Formula; Case; Functional; Remark; Result
hexagonal GaN; substitutional Ru impurity at the Ga site (Ru_Ga), charge q = -1, electron spin 2, symmetry ≈ Cs; DD-PBE0 on HSE06 geometries; the ground state is unsure; "total gallium spin population 0.20 electrons; total nitrogen spin population 0.80 electrons; total ruthenium spin population 3.00 electrons"
3C-GaP; substitutional Hf impurity at the Ga site (Hf_Ga), charge state -1, S = 1, approximately C_3v symmetry; PBEsol on HSE06 geometries; -; "total gallium spin population 0.58 electrons; total hafnium spin population 0.72 electrons; total phosphorus spin population 0.71 electrons"
monoclinic Ga₂O₃; vacancy–S defect pair (V_Ga–S_O), charge state 0, S = 1/2, at the Ga site coordinated by 4 O (mean bond length 1.84 Å) and the O site coordinated by 3 Ga (mean bond length 1.87 Å), approximately C1 symmetry; PBEsol on HSE06 geometries; a lower, rearranged state exists; "total gallium spin population 0.05 electrons; total oxygen spin population 0.45 electrons; total sulfur spin population 0.50 electrons"